Calculated properties

Q: What does r2SCAN on HSE06 geometries give for the Zn_Sn defect in rutile tin(IV) oxide (charge +2, spin 2, about C2v symmetry, nucleus: Sn with 6 O at 2.04 to 2.07 Å, 4.71 Å from the atom with the most spin, mean of 2 alike) (remark: a lower, rearranged state exists; the isotropic part lacks core polarization)?
A: The isotropic ¹¹⁹Sn hyperfine coupling a is 15.1 MHz and the axial ¹¹⁹Sn hyperfine coupling b (A∥ = a + 2b) is 0.11 MHz.